According to optB88-vdW//r²SCAN+rVV10, the reaction MoF6 → MoF6* (between the inhibitors) at a full inhibitor layer of ethanol (bound by EtOH → C2H5O* + ½ H2; 6.7 per nm²) on bare W(110) surface (1.48 nm² cell) (remark: not checked against measurements; the top may be a constrained point on the way into the layer) has an apparent activation energy relative to the separated reactants of -0.98 eV.

At the r²SCAN+rVV10 level, the reaction [C6H6N]* + Hf(NMe2)4 → NMe2* + [C6H6N]Hf(NMe2)3 (Hf(NMe2)4 = tetrakis(dimethylamido)hafnium) at a full inhibitor layer of aniline (bound by aniline → C6H6N* + ½ H2; 3.9 per nm²) on bare Cu(100) surface (1.01 nm² cell) (remark: not checked against measurements; a surface atom is drawn up, over an unknown barrier; an inhibitor lifts off the surface, over an unknown barrier; an unconfirmed saddle) shows an apparent activation energy relative to the separated reactants of 1.41 eV and a transition-state energy relative to the adsorbed state of 2.21 eV.

According to optB88-vdW//r²SCAN+rVV10, the reaction HfCl4 → HfCl3* + Cl* at a full inhibitor layer of butanal (bound by butanal → C4H7O* + ½ H2; 5.6 per nm²), less one molecule per cell, on pristine TiN(100) (1.78 nm² cell) (remark: not checked against measurements; from a constrained structure, not a true saddle; other bonds change too; the top may be a constrained point on the way into the layer) has an apparent activation energy relative to the separated reactants of 0.06 eV and an ETS(inhibited) − ETS(uninhibited), each at its best site of 1.90 eV.

According to rev-vdW-DF2//r²SCAN+rVV10, the reaction MoCl5 → MoCl4* + Cl* at a full inhibitor layer of butanethiol (bound by BuSH + F* → C4H9S* + HF; 4.2 per nm²), less one molecule per cell, on a-HfO₂ with 6.7 F/nm² (1.19 nm² cell) (remark: not checked against measurements; one patch of a glass that a learned potential made; the slab has a lower form) has an apparent activation energy relative to the separated reactants of 0.31 eV, a transition-state energy relative to the adsorbed state of 1.21 eV and an ETS(inhibited) − ETS(uninhibited), each at its best site of 1.53 eV.

According to r²SCAN+rVV10, the reaction RuO4 → RuO3* + O* at a full inhibitor layer of 1-hexyne (bound by BuCCH → C6H9* + ½ H2; 6.3 per nm²), less one molecule per cell, on bare Ru(0001) surface (1.57 nm² cell) (remark: not checked against measurements; a structure isn't fully relaxed; from a constrained structure, not a true saddle; the inhibitors move aside, over an unknown barrier; the top may be a constrained point on the way into the layer) has an apparent activation energy relative to the separated reactants of -0.59 eV and an ETS(inhibited) − ETS(uninhibited), each at its best site of 4.68 eV.

At the HSE06-D3(BJ)//r²SCAN+rVV10 level, the reaction OH* + Si(OH)(OtBu)3 → C12H27O4Si* + H2O (Si(OH)(OtBu)3 = tris(tert-butoxy)(hydroxy)silane) at a full inhibitor layer of (dimethylamino)trimethylsilane (bound by SiMe3(NMe2) + H* → SiC3H9* + C2H7N; 2.8 per nm²), less one molecule per cell, on amorphous SiO₂ with 4.1×10¹⁴ OH/cm² (1.45 nm² cell) (remark: not checked against measurements; one patch of a glass that a learned potential made; the slab has a lower form) shows an apparent activation energy relative to the separated reactants of 0.65 eV, a transition-state energy relative to the adsorbed state of 1.65 eV, an ETS(inhibited) − ETS(uninhibited), each at its best site of 0.72 eV, a ΔE_rxn (separated reactants → adsorbed products) of 0.08 eV and a ΔEr for non-interacting reactants going to non-interacting products of 0.27 eV.